r2SCAN+rVV10 predicts that the reaction Hf(MeCp)2Me2 → C14H19Hf* + H* (by C-H scission; Hf(MeCp)2Me2 = dimethylbis(methylcyclopentadienyl)hafnium) at a full inhibitor layer of bis(dimethylamino)dimethylsilane (bound by SiMe2(NMe2)2 → SiC4H12N* + C2H6N*; 1.3 per nm²) on pristine W(110) (in-plane cell area 1.48 nm²) (remark: the inhibitors move aside, over an unknown barrier) has a Bader charge of the reacting C atom at the transition state of -0.33 e and a Bader charge of the reacting H atom at the transition state of -0.13 e.